Calculated properties

Task: estimate the HSE06 on r2SCAN geometries result for a Zn atom (bonded to 3 O and 1 H; to 4 O without the defect; 1.71 Å from the defect) at an O vacancy holding one H (charge +1; as H on metal; the missing O was bonded to 1 Ga and 3 Zn; nearest metals Zn at 1.8 Å, Zn at 1.9 Å, Zn at 2.6 Å, Ga at 3.0 Å and In at 3.4 Å) in InGaZnO₄ in the amorphous phase (remark: such values missed their lab check; a learned potential made the glass; the sign means little, as η is near 1).
Answer: ⁶⁷Zn quadrupolar coupling constant C_Q 15.2 MHz

Task: estimate the harmonic transition-state theory on RPBE//rev-vdW-DF2 result for the reaction SiCl2SiCl3* → SiCl3* + SiCl2* on Si-terminated IrSi(011) (axes b < a < c) (remark: the barrier may be too low, as DFT didn't follow the whole path).
Answer: log10(k_f/s⁻¹) at 200 °C 8.2, log10(k_f/s⁻¹) at 300 °C 9.0, log10(k_f/s⁻¹) at 400 °C 9.6 and 300 °C reverse rate constant per site at unit coverages, log10(k/s⁻¹) -2.4

Q: What does r2SCAN+rVV10 give for t-phase Hf₀.₅Zr₀.₅O₂ (P42/nmc) with 3.12% Ba (cation-site basis) and 1.56% compensating O vacancies (O-site basis) (coherent with the (001) plane of the polar phase at +3% biaxial strain, in its own most stable orientation, one SQS supercell (Zr₁₆Hf₁₅BaO₆₃)) (remark: the tetragonal cell is distorted, and is tetragonal only on average)?
A: The Q_Bader(Ba), mean is 1.56 e, the Q_Bader(Hf), mean is 2.72 e, the Q_Bader(Zr), mean is 2.68 e and the Q_Bader(O), mean is -1.35 e.

Task: estimate the rev-vdW-DF2//r2SCAN+rVV10 result for the etch step *TiF2 + *O + HF(g) + HF(g) → *TiF2-F + *O-H + HF(g) (HF splitting its H-F bond over TiF2 and O, with a second HF as the proton's relay) on fluorinated rutile TiO2(110), with 5.2 terminal F and 5.2 bridging F per nm² (at a site where one Ti atom starts bonded to O at 1.86, O at 1.90, O at 1.90, O at 2.02, F at 1.97, F at 1.97 Å, 1.15 nm² cell) (remark: not checked against measurements; other bonds change too; sensitive to the slab's thickness; the surface is metastable, as it has a lower form).
Answer: E_rxn at the best site found, isolated reactants to isolated products -1.06 eV

Task: estimate the ωB97X-D3(BJ) result for gaseous Zr(GeH3)Cl3 (name: trichloro(germyl)zirconium).
Answer: d(Zr–Ge) 2.699 angstrom, center–ligand internuclear distance R(Zr–Cl) 2.312 angstrom, angle Cl-Zr-Cl 115 deg and angle between the Zr–Cl and Zr–Ge bonds 103 deg

Q: What does rev-vdW-DF2//r2SCAN+rVV10 give for the enol form of acetylacetone adsorbed on the clean AlN(101̄0) surface (coverage 1.08 per nm², reacted: split into C5H7O2 (on Al and N) and H (on N), 1 O-H bond opened) (remark: not checked against measurements; other products may be lower)?
A: The reaction energy for chemisorption from the gas, with reaction at the surface (negative = exothermic) is -4.63 eV.

Q: What does PBEsol ΔSCF on HSE06 geometries give for the mean line of the regular O atoms inside the amorphous Al2O3 in a stack of a-ZrO₂ on a-Al₂O₃ (remark: one small model of the interface; includes this model's interface dipole)?
A: The E_CL(O 1s) − E_VBM(a-ZrO₂) on a binding-energy scale calibrated to one measured line is 529.23 eV.

Task: estimate the TASK result for hydrogen at an interstitial site near the interface of nitrided SiO₂ with the polar basal faces of 4H-SiC (defect 3.5 Å deep in amorphous SiO₂ from interface no. 1, nitridated SiO₂ on the Si face of (0001) 4H-SiC, bonding to 1 C at net charge +1 and 1 Si at -1) (remark: one site in one model; one charge is only metastable; its depth differs with its charge; the same calculation in HSE06 missed its lab check).
Answer: thermodynamic transition level ε(+1/0) relative to the 4H-SiC valence band maximum 4.02 eV

Task: estimate the transition-state theory on rev-vdW-DF2//r2SCAN+rVV10 result for the reaction OH* + EtOH → OEt* + H2O (EtOH = ethanol) on TiN(111), with a full layer of O in the places of the next N, and H on one O in three (0.93 nm² cell, gas at 10 Pa) (remark: this method missed its lab check on sticking probabilities).
Answer: log10 of the site-normalized net reaction rate in s⁻¹ at 150 °C, with competing channels neglected -19.4, log10 of the site-normalized net reaction rate in s⁻¹ at 250 °C, with competing channels neglected -15.8, log10 of the site-normalized net reaction rate in s⁻¹ at 350 °C, with competing channels neglected -13.3 and log10 of the site-normalized net reaction rate in s⁻¹ at 450 °C, with competing channels neglected -11.4

Q: What does LAK on r2SCAN geometries give for an O atom (bonded to 4 Zn; 3.66 Å from the defect) at interstitial H (charge +1; as a hydroxyl; nearest metals Zn at 2.3 Å, Zn at 2.4 Å, Zn at 2.5 Å, Zn at 2.6 Å and In at 2.7 Å) in In-Ga-Zn oxide (amorphous, 1:1:4 metal atomic ratio) (remark: such values missed their lab check; a learned potential made the glass)?
A: The ¹⁷O C_Q is 2.05 MHz.

Task: estimate the optB88-vdW//rev-vdW-DF2 result for cyclo[CH(CH2CH3)CH2CH2CH2CH2] adsorbed on Co(0001) (remark: the same calculation in rev-vdW-DF2 missed its lab check on binding energies).
Answer: harmonic-oscillator adsorption free energy at 10 Pa, 200 °C 0.35 eV, harmonic-oscillator adsorption free energy at 10 Pa, 300 °C 0.61 eV and harmonic-oscillator adsorption free energy at 10 Pa, 400 °C 0.86 eV

Task: estimate the DFT (PBEsol) result for diffusion of Rh-site Al via Rh vacancies in face-centered cubic Rh (path: the lowest for long-range travel).
Answer: migration barrier E_m 1.78 eV

Task: estimate the HSE06 (relaxed in HSE06) result for interstitial hydrogen in amorphous indium gallium zinc oxide (In:Ga:Zn = 5:1:6) (averaged over sites) (remark: a learned potential made the glass; not checked against measurements; some of its traps are shallow in r2SCAN, and may ionise in a larger cell).
Answer: hydride-to-hydroxyl conversion energy at charge -1 with two electrons trapped beside the OH -0.50 eV

Q: What does CCSD(T)//ωB97X-D3(BJ) give for the gas-phase dissociation AlCpH → AlH + Cp (remark: not checked against measurements)?
A: The bond dissociation energy at 0 K is 2.08 eV.

Task: estimate the DFT (LDA) result for wz-AlN with a cation-site In concentration of 16.7% (film orientation (0001), +2% biaxial strain, single quasi-random Al₄₀In₈N₄₈ supercell, mono-domain) (remark: not checked against measurements).
Answer: elastic tensor component C11 326 GPa, elastic tensor component C12 111 GPa, elastic tensor component C13 106 GPa, elastic tensor component C33 302 GPa and elastic tensor component C44 105 GPa

Task: estimate the r2SCAN-D4//ωB97X-D3(BJ) result for the gas-phase reaction RuO4 + SiH(OSiH3)3 → RuO2(OSi(OSiH3)3)(OH) (second reactant: a molecular model of a hydride; surface modeled: silica) (remark: not checked against measurements).
Answer: enthalpy barrier at 298 K with respect to the free reactants on the singlet potential energy surface 21.7 kJ/mol

Task: estimate the ωB97M-V//PBE0-D3(BJ) result for the gas-phase reaction Si(OMe)3(OiPr) → SiH(OMe)3 + Me2CO (remark: not checked against measurements).
Answer: one-step enthalpy of the transition state relative to the reactants at 298 K 288.9 kJ/mol, single-step Gibbs free energy barrier at 298 K and 1 bar 294 kJ/mol, single-step Gibbs free energy barrier at 500 K and 1 bar 295 kJ/mol and single-step Gibbs free energy barrier at 700 K and 1 bar 296 kJ/mol

Task: estimate the r2SCAN-D4//ωB97X-D3(BJ) result for the gas-phase reaction Hf(CH3O)(MeCp)2(CH3) + Si(OH)(NH2)3 → Hf(OSi(NH2)3)(MeCp)2(CH3) + CH3OH (second reactant: a molecular model of a silanol on nitride; surface modeled: silicon nitride) (remark: not checked against measurements).
Answer: ΔH_r(T = 298 K) -24.4 kJ/mol

Task: estimate the rev-vdW-DF2 on r2SCAN+rVV10 geometries result for the reaction Al-O + HBr → Al-Br + H-O of one molecule with one Al-O bond in Al₂O₃ glass (one bond chosen as representative, 1.74 Å long, coordination 4 O at the attacked Al and 3 Al at the leaving O, angles to the bond at that O 114° and 116°) (remark: the same calculation in r2SCAN+rVV10 missed its lab check on reaction energies; a learned potential made the glass; other bonds change too; the search is unsure in glasses with a metal; the attacked bond doesn't fully break).
Answer: net reaction energy E_rxn (reference: molecule in vacuum and empty glass matrix, negative values favorable) 1.42 eV

Task: estimate the LAK on r2SCAN geometries result for an O atom (neighbours In at 2.05 Å (which has 5 O), In at 2.11 Å (5 O), In at 2.14 Å (4 O); 3.02 Å from the defect) at an O vacancy (charge 0; the missing O was bonded to 1 In and 2 Ga; nearest metals In at 1.6 Å, Ga at 1.7 Å, Ga at 2.9 Å, In at 3.1 Å and Zn at 3.4 Å) in In-Ga-Zn oxide (amorphous, 1:2:1 metal atomic ratio) (remark: such values missed their lab check; a learned potential made the glass; includes a lasting rearrangement of the glass).
Answer: ¹⁷O C_Q 5.61 MHz and η (EFG) 0.43

Task: estimate the ωB97X-D3(BJ) result for gaseous TaCl(OMe) (name: chloro(methoxo)tantalum) (remark: a ground state's spin is unsure).
Answer: Hirshfeld charge on Ta 0.32 e, Hirshfeld charge on Cl -0.21 e, sum of Hirshfeld atomic charges over the OCH3 ligand -0.11 e, Ta Hirshfeld spin population 1.00, Cl Hirshfeld spin population 0.00 and Hirshfeld spin population of the methoxide ligand -0.01

Task: estimate the HSE06 (relaxed in HSE06) result for one added water molecule (whole or as two hydroxyls) in amorphous In-Ga-Zn oxide (In:Ga:Zn = 2:3:1) (at a site beside a void where it rests at charge 0 as two hydroxyls, with O bonded to Ga at 1.92 Å, In at 2.26 Å, and O bonded to Ga at 1.85 Å, In at 2.28 Å) (remark: a learned potential made the glass; not checked against measurements, and a related check on crystals missed; one site in one model).
Answer: energy of the dissociated state (two OH groups) relative to the molecular state -1.00 eV

Q: What does HSE06-D3(BJ)//r2SCAN+rVV10 give for the reaction PH3(g) → PH2* + H* (dissociative adsorption) at the two atoms of one dimer (bare Ge and bare Ge) on clean Si(001)-(2×1) (lateral cell area of 2.36 nm²) (remark: r2SCAN+rVV10 missed its lab check on barriers; the adsorbed state is at another site)?
A: The activation barrier relative to the adsorbed state is 1.19 eV.

Task: estimate the transition-state theory on r2SCAN+rVV10 result for the reaction Mo(MeCp)(CO)2(NO) → O* + C8H7MoNO2* (Mo(MeCp)(CO)2(NO) = dicarbonyl(methylcyclopentadienyl)(nitrosyl)molybdenum) on clean (110) surface of molybdenum (lateral cell area 1.12 nm², under 10 Pa of gas) (remark: this method missed its lab check on sticking probabilities; the adsorbed molecule has a nearly broken bond).
Answer: log10 of the site-normalized net reaction rate in s⁻¹ at 150 °C, with competing channels neglected 4.2, log10 of the site-normalized net reaction rate in s⁻¹ at 250 °C, with competing channels neglected 4.2, log10 of the site-normalized net reaction rate in s⁻¹ at 350 °C, with competing channels neglected 4.1 and log10 of the site-normalized net reaction rate in s⁻¹ at 450 °C, with competing channels neglected 4.1